Within SevenNet-l3i5 (machine-learned potential), SnHfO4 (space group Cmmm) is found to have an energy of formation of -2.59 eV per atom.

Ag2InSn (space group P2/c) (4 + 4 superlattice) was studied in PET-OMat-S (machine-learned potential), where its volume equals 22.2 Å³ per atom.